1. α-cristobalite SiO2(101) with a single-silanol density of 4.9 nm⁻², band of the bend of OH bonded to Hf and Si (one mode per cell) at the reacting site before the step O-HfCl3* + MeOH → O-HfCl2(OMe)* + HCl (earlier: HfCl4 binds at O-H and loses Cl as HCl), cell covering 1.6 square nanometres: GGA-PBEsol (remark: such values missed their lab check in r2SCAN+rVV10) ν̃_harm 1142 1/cm